Computed values

Crystal & Space group & Case & Functional & Remark & Result & lab value \\
\hline
niobium(IV) selenide & - & neutral Nb vacancy (V_Nb) in a sheet, 36-atom supercell & DFT-PBEsol & - & E_vac − E_F 5.53 eV & - \\
Ta3NbN4 & Pmm2, No. 25 & Zr atom occupying a Ta lattice site (Zr_Ta) (site 2 of 3), substitution level 1/12 & MACE-MPA-0 (machine-learned potential) & - & substitutional energy -0.46 eV & - \\
InBNSb & P3m1 & (11-20) surface, 3.6 Å film & DFT-PBEsol & - & ionization potential (IP) 4.55 eV & - \\
Hf2N2O & I4/mmm, No. 139 & (1 0 1) face, d_slab = 3.7 Å & HSE06@PBE & - & computed E_gap 4.00 eV & - \\
IrAgSi2 & Pmn21, No. 31 & (1 0 0) face, d_slab = 3.6 Å & DFT-PBEsol & - & average nearest-neighbor distance 2.402 Å; slab thickness between the outermost nuclei 2.515 Å; min. internuclear distance 2.357 Å & - \\
Ti2NbTa2C5 & C2/m, No. 12 & - & DFT-PBE & - & ΔH_f -0.80 eV atom⁻¹ & - \\
perovskite lanthanum lutetium oxide & - & (1 0 0) face, d_slab = 9.0 Å & PBE+D3(BJ) & doubtful: it includes the strain energy of another functional's geometry & surface energy γ 1.35 J/m^2 & - \\
Ca2H2ClBr & P4mm, No. 99 & S atom occupying a Cl lattice site (S_Cl), substitution level 1/4 & PBE+D4 & - & total magnetic moment per cell 1 Bohr magnetons; largest atomic spin magnetic moment 0.391 Bohr magnetons & - \\
SnPt2S2Te3Se & - & sheet & DFT-HSE06 & doubtful: it includes the strain energy of another functional's geometry & E_mix (reference: SnPt2S2Se4 and SnPt2S2Te4 sheets of the same type) 3.851 meV atom⁻¹ & - \\
Ga5AlPAs5 & P3m1, No. 156 & - & WC & - & computed largest E_g near the Fermi energy 0.383 eV; computed electronic gap between occupied and empty levels 0.383 eV & - \\
alpha-quartz silicon(IV) oxide & P3221, No. 154 & (0001) face, d_slab = 7.3 Å & HSE06@PBE & - & electron affinity χ 4.34 eV & SiO2 (amorphous): electron affinity = 0.9 eV (298 K) \\
ScZnInO4 & R3m, No. 160 & neutral interstitial Zn (Zn_i), 28-atom supercell, elemental reference states & PET-OMat-S (machine-learned potential) & - & formation energy 3.04 eV & - \\
CoPt2Al2 & Imm2 & (010) surface, 5.6 Å film & DFT-PBE & - & E_vac − E_F 4.70 eV & - \\
CuAu-ordered Ga2AsP & - & - & DFT-PBE & - & ρ 4.581 g/cm^3; average nearest-neighbor distance 2.420 Å; average distance between P and its 4 nearest neighbours 2.405 Å; average distance between As and its 4 nearest neighbours 2.465 Å & - \\
LaCuAl3 & - & (100) film, about 8 Å thick, with Co for the outermost Cu & DFT (LDA) & - & E_vac − E_F 4.01 eV & - \\
ZrMoS4 & P-6m2, No. 187 & neutral antisite Mo on the S sublattice (Mo_S) (next to 3 Mo), 24-atom supercell, elemental reference states & DFT-PBE & doubtful: it includes the strain energy of another functional's geometry & formation energy 3.56 eV & - \\
LaCoSi & P4/nmm, No. 129 & (1 0 0) face, d_slab = 4.0 Å & DFT (LDA) & doubtful: it includes the strain energy of another functional's geometry & surface energy γ 1.51 J/m^2 & - \\
Bi2O2Se & I4/mmm & (101) surface, 3.7 Å film & HSE06@PBE & - & ionization potential (IP) 5.60 eV & Bi2O2Se (I4/mmm): ionisation energy = 5.1 eV (n-type, valence band level) \\
metallic silver & - & (001)-cut slab, around 10 angstroms thick, outermost silver swapped out for iron & DFT-PBEsol & - & DOS within ~0.2 eV of E_F 1.134 states/eV per atom; near-E_F spin polarization -74.38 %; largest atomic spin magnetic moment 3.036 Bohr magnetons & - \\
AlIn3Ga2As6 & P1, No. 1 & - & DFT-PBE & - & computed E_gap 0.00 eV & - \\
In2AlP2Sb & P3m1, No. 156 & Te atom occupying a P lattice site (Te_P) (next to 1 Al and 3 In), substitution level 1/8 & DFT-r2SCAN & doubtful: it includes the strain energy of another functional's geometry & substitutional energy 1.05 eV & - \\
NbMo3Co8 & P-4m2, No. 115 & - & DFT-PBE & - & total magnetic moment per atom 0.46 μB/atom & - \\
molybdomenite (lead(II) selenite) & - & - & DFT-r2SCAN & doubtful: it includes the strain energy of another functional's geometry & ΔH_f -1.17 eV atom⁻¹ & formation enthalpy = -537.6 kJ/mol (monoclinic, 298 K) \\
In2Ga4N3As3 & Cm, No. 8 & S atom occupying an As lattice site (S_As) (4-fold site), 11.1% S substitution & DFT-r2SCAN & - & a-axis length 12.84 Å; unit cell dimension b 3.690 Å; cell length c 9.648 Å; average distance from the dopant site to its 4 nearest neighbors 2.524 Å; relative change in volume per atom -0.049 % & - \\
β-trisilicon tetranitride & - & O atom occupying a N lattice site (O_N) (site 1 of 2), substitution level 1/24 & DFT-PBE & doubtful: it includes the strain energy of another functional's geometry & substitutional energy 1.28 eV & - \\
WMo & Cmmm, No. 65 & (0 1 0) face, d_slab = 9.0 Å & PET-MAD-S 1.6 (machine-learned potential) & - & surface energy γ 3.25 J/m^2 & - \\
CuZn & R-3m, No. 166 & Al atom occupying a Zn lattice site (Al_Zn), substitution level 1/16 & PET-OMat-S (machine-learned potential) & - & substitutional energy -0.14 eV & - \\
Ti2WGe6 & C222, No. 21 & - & LAK & doubtful: it includes the strain energy of another functional's geometry & ΔH_f -0.11 eV atom⁻¹ & - \\
LaAu & Cmcm, No. 63 & K atom occupying a La lattice site (K_La), substitution level 1/12 & DFT-r2SCAN & - & substitutional energy 1.61 eV & - \\
RuNiSi2 & P21, No. 4 & (0 0 1) face, d_slab = 13.7 Å & PW91 & - & computed E_gap 0.00 eV & - \\
Al4P2AsSb & Pm, No. 6 & Se atom occupying an As lattice site (Se_As), substitution level 1/4 & DFT-PBE & doubtful & total magnetic moment per cell 0.165 Bohr magnetons; largest atomic spin magnetic moment 0.018 Bohr magnetons & - \\
elemental iron & Fm-3m, No. 225 & (1 1 1) face, d_slab = 11.8 Å & PET-OMat-S (machine-learned potential) & - & surface energy γ 2.49 J/m^2 & Fe (α (bcc), Im-3m): mean surface energy = 2.2 J/m² \\